Formula, Symmetry, Functional, Density [g/cm³], Energy above competing phases [meV/atom], Cohesive energy [eV/atom], States at Fermi level [per eV per atom]
NaZr4Ga2N2, P3m1, r²SCAN+rVV10, 5.83, 127, 5.63, 0.35